- polar orthorhombic (Pca21) ZrO2 with Ba on 3.12% of the cation sites and compensating vacancies on 1.56% of the O sites, (111) film at -2% biaxial strain, one quasi-random Zr31BaO63 cell: r2SCAN (remark: not checked against measurements) calculated band gap (counting any defect levels) 4.21 eV
- bond scission in a free SiH2(AsH3) molecule to form SiH2 and AsH3: PBE0-D3(BJ)//ωB97X-D3(BJ) (remark: not checked against measurements) BDE at 0 K 0.98 eV
- LuPd2Ge (Pnma, orthorhombic), r2SCAN structure, axes c < b < a: LAK + Boltzmann transport with a constant mean free path (remark: the same calculation in r2SCAN missed its lab check) 295 K ordinary Hall coeff. (low field, B along a, − for electrons, + for holes) -2.26 ×10⁻¹⁰ m³/C, low-field Hall coefficient R_0 for H ∥ b at T = 295 K -1.24 ×10⁻¹⁰ m³/C, initial slope dρ_H/dB of the ordinary Hall resistivity at 295 K for B ∥ c (negative if electron-like) -10.6 ×10⁻¹⁰ m³/C, ordinary ⟨R_H⟩ (295 K, B → 0, orientation average) -4.70 ×10⁻¹⁰ m³/C
- anatase TiO2:Y,H (1 Y replacing Ti, 1 interstitial H, 8-formula-unit cell), lowest arrangement found, stress-free, space group P1, the ideal anatase cell's axes a ≤ b, single domain at 0 K and fixed strain: LDA (remark: the same calculation in r2SCAN+rVV10 missed its lab check; functionals disagree over twofold along one direction; the cell is polar, so this may be a frozen ferroelectric's response) smallest principal component of the static permittivity tensor 23.0, second-largest eigenvalue of the total (electronic + ionic) dielectric tensor 34.2, largest principal zero-frequency dielectric constant 44.1
- the aqueous cleavage of the Si-N bond of Si(OH)3-N(SiH3)2 (a cluster model of silicon nitride) by HF, 3 further explicit waters, etchant at 1 mol/L, associative path: DLPNO-CCSD(T)/CBS//B3LYP-D4 plus ωB97M-V/SMD solvation (remark: this method missed its lab check; the change with temperature is unreliable; ωB97M-V's Si-N barriers are far below those from measured etch rates) log10 of the pseudo-first-order Eyring rate constant per bond in s⁻¹ at 80 °C and 1 mol/L etchant 0.0
- Si(111), with one H on each top Si atom, etch step (*Si)GeCl3 + HCl(g) → *SiH + GeCl4(g) (HCl breaking the last Ge-Si back bond), 1.15 nm² cell: HSE06-D3(BJ)//r²SCAN+rVV10 with a CCSD(T) cluster correction (remark: not checked against measurements) adsorption energy ΔE_ads of the unreacted species (more negative = more strongly bound) -0.22 eV, reaction energy ΔE_r (free reactants → free products) 0.34 eV, relative energy of the adsorbed product state (separated reactants = 0) -0.04 eV, desorption energy of the gas-phase product 0.37 eV
- near-interface oxygen vacancy in the Al2O3/As-terminated In0.5Ga0.5As(001) stack, 5.2 Å into the amorphous Al2O3 from interface 1, the upper As-terminated (001) face of In0.5Ga0.5As against Al2O3, at a site bonded to 3 Al: HISS (remark: one site in one model; the glass itself may hold the carrier; the same calculation in HSE06 missed its lab check) thermodynamic charge-state transition energy (+1/0) from the valence band top of In0.5Ga0.5As 0.64 eV
- aqueous conversion of [Ti(C3H6NO2)(OH)3(H2O)] (distorted octahedral, singlet, ligand bound by 1 amine N and 1 carboxyl O) to [Ti(C3H6NO2)(OH)3] (trigonal bipyramidal, singlet, ligand bound by 1 amine N and 1 carboxyl O), balanced by liquid water; ligand, in any protonation state: L-alaninate: LC-ωPBE-D3(BJ)/SMD//B3LYP-D4 with no outer waters (remark: not checked against measurements) Gibbs energy change under standard-state conditions at 25 °C 1.8 kJ mol⁻¹